Simulation summary

ωB97M-V//ωB97X-D3(BJ) predicts that the gas-phase dissociation IrF2(OH)⁺ → IrF(OH) + F⁺ (remark: not checked against measurements) has a ΔE of dissociation at 0 K of 10.91 eV. r2SCAN+rVV10 gives a shorted capacitor of tetragonal (P4mm) BaTiO3 (001) between SrO-ended SrRuO3(001) electrodes (17 cation planes thick, ending in TiO2, cubic perovskite SrRuO3 strained to fit the film, abrupt single-domain model, with Hf in place of all the outermost cations at its top interface, polarized away from the top interface, planes counted from the interface that the polarization points away from) (remark: not checked against measurements) a layer-resolved out-of-plane cation–anion polar shift (cation layer 7) of 0.10 Å, a layer-resolved out-of-plane cation–anion polar shift (cation layer 8) of 0.08 Å, a layer-resolved out-of-plane cation–anion polar shift (cation layer 9) of 0.10 Å, a layer-resolved out-of-plane cation–anion polar shift (cation layer 10) of 0.08 Å, a layer-resolved out-of-plane cation–anion polar shift (cation layer 11) of 0.10 Å and a layer-resolved out-of-plane cation–anion polar shift (cation layer 12) of 0.08 Å. r2SCAN+rVV10 predicts that a C atom (bonded to 3 H and Cl) of gaseous chloromethane (CH3Cl) (one molecule in free space) has an internuclear distance of the carbon-hydrogen bond of 1.09 Å and an internuclear distance of the carbon-chlorine bond of 1.78 Å. DLPNO-CCSD(T)/CBS//B3LYP-D4 plus ωB97M-V/SMD solvation gives the transformation of Si(OH)(NH₂)₂(N(SiH₃)₂) into SiF(OH)(NH₂)₂ and SiH₃(NHSiH₃) by reaction with HF under aqueous conditions (1 M undissociated species in pure water, implicit solvent only) (remark: checked against only a few measurements; the continuum hydrates HF too weakly) a reaction free energy at 25 °C of -81.9 kJ mol⁻¹.